First-principles data

| compound | symmetry | system | method | remark | result |
|---|---|---|---|---|---|
| rhombohedral CdHgTe₅Zn₃ | R3m | (11-20)-oriented surface, slab thickness = 6.6 Å | PET-OMat-S (machine-learned potential) | - | surface formation energy 0.19 J/m2 |
| TiNb5C2N4 | P1 | B substituting for C (next to 6 Nb), 1 in 8 | r2SCAN+D3(BJ)-ATM | - | N(E) within ~0.4 eV of EF 0.376 states/eV per atom |
| Zr8Zn4InGa3 | Immm | - | MACE-MPA-0 (machine-learned potential) | - | heat of formation -0.39 eV/atom |
| orthorhombic Ag₃AsS₄ | Pmn2₁ | zinc-on-arsenic substitution (Zn_{As}), on 1 of 4 sublattice sites | DFT-HSE06 | doubtful: it includes the strain energy of another functional's geometry | substitution energy E_sub 2.27 eV |